First-principles data

With optB88-vdW//r2SCAN+rVV10, we obtain for the reaction Hf(NO3)4 → HfN4O12* (with its ring open) at a full inhibitor layer of aniline (bound by aniline → C6H6N* + ½ H2; 1.9 per nm²), less one molecule per cell, on Ru(0001) (clean surface) (supercell area of 1.57 nm²) (remark: not checked against measurements; other bonds change too) an energy of the adsorbed products relative to the separated reactants of -7.06 eV.

With RPBE//rev-vdW-DF2, we obtain for cleavage of hydrogen from surface-bound CH2CHCHCH, with CHCHCHCH and H both staying adsorbed, on C54-TiSi2(111) terminated by silicon (remark: not checked against measurements; the surface itself rearranges) a reaction energy at infinite separation of the adsorbed species of 0.25 eV.

Calculations on the reaction O-H* + Mo(NtBu)2(NMe2)2 → O-Mo(NtBu)2(NMe2)* + HNMe2 (Mo(NtBu)2(NMe2)2 = bis(tert-butylimido)bis(dimethylamido)molybdenum) at a full inhibitor layer of acetic acid (bound by AcOH + OH* → C2H3O2* + H2O; 3.4 per nm²) on amorphous SiO2 with 4.1 OH/nm² (supercell area of 1.45 nm²) with rev-vdW-DF2//r2SCAN+rVV10 (remark: not checked against measurements; one patch of a glass that a learned potential made; the separated products may be too high; the slab has a lower form) yield a ΔE_rxn (separated reactants → separated products) of -0.02 eV.

With rev-vdW-DF2//r2SCAN+rVV10, we obtain for the reaction ZrCp(NMe2)3 → Zr(C5H5)(NMe2)2* + NMe2* (ZrCp(NMe2)3 = (cyclopentadienyl)tris(dimethylamido)zirconium) on W(110) (clean surface) (supercell area of 1.13 nm²) (remark: not checked against measurements) an annealed-surface reaction energy, separated reactants to adsorbed products of -3.86 eV.

With ωB97M-V//r2SCAN+rVV10, we obtain for the reaction O-H* + MoOCl4 → O-MoOCl3* + HCl on hydroxylated m-ZrO2(-111), bridging OH coverage 4.5 nm⁻² (supercell area of 1.33 nm²) (remark: not checked against measurements) a ΔE_rxn (separated reactants → separated products) of -2.58 eV.

Calculations on the reaction Ni(tmeda)(C2H5)Cl* → Ni(tmeda)(C2H4)Cl* + H* on Al/Ni-terminated NiAl(110) (tmeda: tetramethylethylenediamine) with r2SCAN+rVV10//rev-vdW-DF2 (remark: this method puts whole depositions too far uphill; a bond is so stretched that an adsorbate may be little more than its pieces) yield a reaction energy at infinite separation of the adsorbed species of -0.31 eV.

With r2SCAN+rVV10//rev-vdW-DF2, we obtain for the reaction CHCCCHCHC* → CCHCHCCC* + H* on Al/Ir-terminated IrAl(110) (remark: not checked against measurements) a reaction energy at infinite separation of the adsorbed species of -0.14 eV.

With ωB97M-V//r2SCAN+rVV10, we obtain for the reaction O-H* + HfCl4 → O-HfCl3* + HCl at a full inhibitor layer of (dimethylamino)trimethylsilane (bound by SiMe3(NMe2) + H* → SiC3H9* + C2H7N; 3.4 per nm²), less one molecule per cell, on amorphous InGaZnO4 with 6.9 OH/nm² (supercell area of 1.16 nm²) (remark: not checked against measurements; one patch of a glass that a learned potential made; the slab has a lower form) a ΔE_rxn (separated reactants → separated products) of -0.23 eV.

Calculations on the Cu(111)-mediated cleavage SiH2OCH(CH2N(CH3)2)(CH3)_ads → dmap_ads + SiH2_ads (dmap: 1-dimethylamino-2-propoxide) with RPBE//rev-vdW-DF2 (remark: not checked against measurements) yield a reaction energy at infinite separation of the adsorbed species of 0.90 eV.

Calculations on *AlH2Cl → *AlHCl + *H over Mo(110) with RPBE//rev-vdW-DF2 (remark: this method puts whole depositions too far uphill) yield a reaction energy at infinite separation of the adsorbed species of -0.25 eV.

With RPBE//rev-vdW-DF2, we obtain for the reaction I2* → 2 I* on Si-terminated NbSi2(10-12) (remark: not checked against measurements) a reaction energy at infinite separation of the adsorbed species of -2.22 eV.

With RPBE//rev-vdW-DF2, we obtain for CCCC(ads) → CCC(ads) + C(ads) on Al-terminated Al3Ta(110) (remark: not checked against measurements) a reaction energy at infinite separation of the adsorbed species of -0.71 eV.

Calculations on the reaction Al(acac)(CH3)2* → Al(acac)(CH3)* + CH3* on Rh(211) (acac: acetylacetonate) with rev-vdW-DF2 (remark: this method puts whole depositions too far uphill) yield a reaction energy at infinite separation of the adsorbed species of -1.26 eV.

Calculations on the transfer of one hydrogen atom from adsorbed MoO(NH3)Cl3 to the Mo/N-terminated β-Mo2N(001) surface to leave adsorbed MoO(NH2)Cl3 with RPBE//rev-vdW-DF2 (remark: this method puts whole depositions too far uphill) yield a reaction energy at infinite separation of the adsorbed species of -0.09 eV.

With HSE06-D3(BJ)//r2SCAN+rVV10, we obtain for the reaction SiHCl3 → SiHCl2* + Cl* (opening one of the surface's Si-Ge bonds) on 2×1 reconstruction of the Si0.5Ge0.5 (100) surface terminated with one chlorine per dimerized atom (supercell area of 1.22 nm²) (remark: not checked against measurements; one random arrangement of the alloy) an energy of the adsorbed products relative to the separated reactants of 1.15 eV.

Calculations on the reaction Si-H + HCl → Si-Cl + H2 of one molecule with one Si-H bond in hydrogenated amorphous SiC with 42 atomic percent hydrogen (simulated as Si40C44H60) (average of 3 typical bonds) with r2SCAN on r2SCAN+rVV10 geometries (remark: the same calculation in r2SCAN+rVV10 missed its lab check on reaction energies; the glass is a bond-switching model) yield an energy of reaction (referenced to the free gas and pristine glass, with the byproduct desorbed to the gas phase, negative when favorable) of -0.10 eV.

With rev-vdW-DF2, we obtain for HF* → F* + H* on Al-terminated Al3Ti(110) (remark: not checked against measurements) a reaction energy at infinite separation of the adsorbed species of -1.39 eV.

Calculations on the reaction O-H* + Hf(MeCp)2Me(OMe) → O-Hf(MeCp)2Me* + MeOH (Hf(MeCp)2Me(OMe) = methoxo(methyl)bis(methylcyclopentadienyl)hafnium) at a full inhibitor layer of acetylacetone (enol) (bound by Hacac + OH* → C5H7O2* + H2O; 3.3 per nm²) on amorphous HfO2 with 6.7 OH per nm² (1.19 nm² cell) with r2SCAN+rVV10 (remark: not checked against measurements; a spectator ligand has slipped on or left its metal; a surface atom is drawn up, over an unknown barrier; one patch of a glass that a learned potential made) yield an energy of the adsorbed products relative to the separated reactants of 1.95 eV and a ΔE_rxn (separated reactants → separated products) of 2.98 eV.

Calculations on the reaction Ru(tmm)(CO)3 → Ru(tmm)(CO)2* + CO (Ru(tmm)(CO)3 = tricarbonyl(trimethylenemethane)ruthenium) at a full inhibitor layer of benzenethiol (bound by PhSH + NH2* → C6H5S* + NH3; 3.4 per nm²) on amorphous Si3N4 film surface with NH2 and NH site densities of 4.3 and 4.3 nm⁻², respectively (supercell area of 1.16 nm²) with ωB97M-V//r2SCAN+rVV10 (remark: not checked against measurements; its edge-sharing tetrahedra may be unusually reactive; one patch of a glass that a learned potential made; the slab has a lower form) yield an energy of the adsorbed products relative to the separated reactants of 2.16 eV and a ΔE_rxn (separated reactants → separated products) of 2.32 eV.

With optB88-vdW//rev-vdW-DF2, we obtain for the CH3C(C)NCCHN* fragmentation step giving CH3C(C)NC* + HCN* on a CoAl(110) slab with an Al/Co mixed termination (remark: not checked against measurements; the program warned about an electronic state) a reaction energy at infinite separation of the adsorbed species of -0.35 eV.

Calculations on the reaction MoO(OH)Br2* + H* → MoOBr2* + H2O* on Si-terminated tetragonal MoSi2(112) with RPBE//rev-vdW-DF2 (remark: this method puts whole depositions too far uphill; the surface itself rearranges) yield a reaction energy at infinite separation of the adsorbed species of 0.54 eV.

Calculations on the reaction Hf-O + H2O → Hf-OH + H-O of one molecule with one Hf-O bond in a-HfSiO4 (attack at the Hf of one HfO6 unit, on a typical 2.24 Å bond whose leaving O is linked to 1 Si and 2 Hf at 104° and 127° to it) with rev-vdW-DF2 on r2SCAN+rVV10 geometries (remark: the same calculation in r2SCAN+rVV10 missed its lab check on reaction energies; a learned potential made the glass; other bonds change too; the search is unsure in glasses with a metal; the attacked bond doesn't fully break) yield an energy of reaction from the separated gas molecule and glass, negative when energetically favored of -0.06 eV.

With r2SCAN+rVV10, we obtain for the reaction B(C2H5)2* → BC2H5* + H* + C2H4(g) (β-hydride elimination; the group's β H atom goes to a surface Si atom that is two bonds from its site) at the two atoms of one dimer (Si-B(C2H5)2 and Si-H) on otherwise clean Si(001)-2×1 (2.36 nm² cell) (remark: not checked against measurements) a reaction energy including product desorption of 2.27 eV.

With RPBE//rev-vdW-DF2, we obtain for AlH2(CH2CHCH2)(ads) → AlH(CH2CHCH2)(ads) + H(ads) on RhAl(110) with mixed Al/Rh termination (remark: this method puts whole depositions too far uphill) a reaction energy at infinite separation of the adsorbed species of -0.12 eV.